First-principles data

We ran PBEsol+D3(BJ) on Li2Ba2BiAs [P-6m2] and found that its theoretical smallest direct gap is 0.557 eV.
When In$_{3}$Al$_{3}$NP$_{5}$ [P3m1, no. 156] is calculated with GFN1-xTB (tight binding), the second-order elastic constant C$_{44}$ is 22.78 GPa, the Poisson's ratio (Voigt–Reuss–Hill average) is 0.322, the empirical-model Hv is 4.246 GPa, the v$_{L}$ (polycrystal) is 5.393 km s⁻¹, the polycrystalline transverse sound velocity is 2.763 km s⁻¹ and the elastic-constant Debye temperature T$_{D}$ is 327.2 K.
We ran PET-OMat-S (machine-learned potential) on Zr$_{5}$Ta [P$\bar{6}$2m, no. 189] and found that its atomic volume is 22.4 Å^3/atom.
We ran TPSS on hcp Au [P63/mmc] and found that its D(E) averaged from about 0.2 eV below to about 0.2 eV above E$_{F}$ is 0.305 states/eV per atom and its mean Fermi speed is 12.43 10⁵ m/s.